First-principles data

| crystal | symmetry | functional | result |
|---|---|---|---|
| monoclinic NaCd(BF4)F2 | C2, monoclinic | r2SCAN meta-GGA | mean Na Bader volume 8.7 Å^3; mean Cd Bader volume 15.3 Å^3; mean B Bader volume 1.0 Å^3; mean F Bader volume 15.2 Å^3 |
| orthorhombic CaLaAgSe2S | Cmcm, orthorhombic | r²SCAN+rVV10 | mean Ag Bader volume 20.1 Å^3; mean Ca Bader volume 14.8 Å^3; mean La Bader volume 20.9 Å^3; mean Se Bader volume 33.0 Å^3; mean S Bader volume 27.2 Å^3 |
| ThMg3Rh4 | R-3m | r2SCAN meta-GGA | mean Th Bader volume 19.5 Å^3; mean Mg Bader volume 5.5 Å^3; mean Rh Bader volume 24.5 Å^3 |
| monoclinic Sb3Te2S8 | C2/m, monoclinic | r²SCAN+rVV10 | mean Sb Bader volume 20.9 Å^3; mean Te Bader volume 22.8 Å^3; mean S Bader volume 29.5 Å^3 |
| alpha-FeP4 | P21/c | r2SCAN meta-GGA | mean Fe Bader volume 10.2 Å^3; mean P Bader volume 15.4 Å^3 |
| La4GeS2 | Cmcm | r²SCAN+rVV10 | mean La Bader volume 26.6 Å^3; mean Ge Bader volume 38.5 Å^3; mean S Bader volume 27.8 Å^3 |
| monoclinic CdReO4I | C2/m, monoclinic | r2SCAN meta-GGA | mean Cd Bader volume 16.8 Å^3; mean Re Bader volume 12.4 Å^3; mean O Bader volume 18.0 Å^3; mean I Bader volume 47.5 Å^3 |
| cubic manganese niobium silicide (Mn2NbSi) | Fm-3m, cubic | r2SCAN meta-GGA | mean Mn Bader volume 12.1 Å^3; mean Nb Bader volume 14.9 Å^3; mean Si Bader volume 17.1 Å^3 |
| orthorhombic titanium gallium germanide (TiGaGe) | Cmcm, orthorhombic | r2SCAN meta-GGA | mean Ti Bader volume 10.9 Å^3; mean Ga Bader volume 16.9 Å^3; mean Ge Bader volume 19.7 Å^3 |
| tetragonal intermetallic Sc2Zr2Ag | I4/mmm, tetragonal | r2SCAN meta-GGA | mean Sc Bader volume 13.8 Å^3; mean Zr Bader volume 27.6 Å^3; mean Ag Bader volume 27.6 Å^3 |
| monoclinic rubidium chromium iodide (RbCrI3) | C2/c, monoclinic | r²SCAN+U+rVV10 | mean Rb Bader volume 31.1 Å^3; mean Cr Bader volume 13.7 Å^3; mean I Bader volume 48.4 Å^3 |
| orthorhombic ordered Ba1.5Sr1.5Zn2 | Amm2, orthorhombic | r2SCAN meta-GGA | mean Ba Bader volume 36.5 Å^3; mean Sr Bader volume 30.8 Å^3; mean Zn Bader volume 42.2 Å^3 |
| monoclinic K2ReBr4F2 | C2/m, monoclinic | r²SCAN+rVV10 | mean K Bader volume 21.2 Å^3; mean Re Bader volume 13.8 Å^3; mean Br Bader volume 35.7 Å^3; mean F Bader volume 17.2 Å^3 |
| tetragonal calcium lanthanum cobalt boride (CaLaCo4B4) | P4/mmm, tetragonal | r2SCAN meta-GGA | mean Ca Bader volume 12.9 Å^3; mean La Bader volume 20.4 Å^3; mean Co Bader volume 11.8 Å^3; mean B Bader volume 11.8 Å^3 |
| tetragonal FeMoO4F | P4/nmm, tetragonal | r²SCAN+U | mean Fe Bader volume 7.5 Å^3; mean Mo Bader volume 10.7 Å^3; mean O Bader volume 15.4 Å^3; mean F Bader volume 15.2 Å^3 |
| orthorhombic rubidium lutetium zinc sulfide (RbLuZnS3) | Cmcm, orthorhombic | r²SCAN+rVV10 | mean Rb Bader volume 27.1 Å^3; mean Lu Bader volume 13.5 Å^3; mean Zn Bader volume 12.5 Å^3; mean S Bader volume 31.0 Å^3 |
| tetragonal potassium sodium thorium fluoride (KNa2ThF8) | I-4m2, tetragonal | r2SCAN meta-GGA | mean K Bader volume 17.2 Å^3; mean Na Bader volume 8.7 Å^3; mean Th Bader volume 17.2 Å^3; mean F Bader volume 16.0 Å^3 |
| orthorhombic intermetallic CaPtAuAl5 | Imm2, orthorhombic | r2SCAN meta-GGA | mean Ca Bader volume 14.3 Å^3; mean Pt Bader volume 39.3 Å^3; mean Au Bader volume 37.3 Å^3; mean Al Bader volume 11.5 Å^3 |
| LiSbO3 | Pnna | r2SCAN meta-GGA | mean Li Bader volume 3.1 Å^3; mean Sb Bader volume 9.0 Å^3; mean O Bader volume 14.0 Å^3 |
| KCmS2 | R-3m | r²SCAN+rVV10 | mean K Bader volume 20.8 Å^3; ⟨V_Bader⟩(Cm) 19.7 Å^3; mean S Bader volume 32.9 Å^3 |
| monoclinic C15H21BrO2 | P2_1, monoclinic | r²SCAN+rVV10 | mean C Bader volume 8.7 Å^3; mean H Bader volume 5.9 Å^3; mean O Bader volume 15.9 Å^3; mean Br Bader volume 37.6 Å^3 |
| tetragonal yttrium iridium gold germanide (Y2Ir3AuGe4) | P-4m2, tetragonal | r2SCAN meta-GGA | mean Y Bader volume 15.4 Å^3; mean Ir Bader volume 23.2 Å^3; mean Au Bader volume 21.3 Å^3; mean Ge Bader volume 15.1 Å^3 |
| triclinic NaBi6O4(AsO4)4 | P-1, triclinic | r2SCAN meta-GGA | mean Na Bader volume 8.5 Å^3; mean Bi Bader volume 18.3 Å^3; mean As Bader volume 7.7 Å^3; mean O Bader volume 14.7 Å^3 |
| W3MoSe2S6 | P3m1 | r²SCAN+rVV10 | mean W Bader volume 13.1 Å^3; mean Mo Bader volume 12.5 Å^3; mean Se Bader volume 22.7 Å^3; mean S Bader volume 21.2 Å^3 |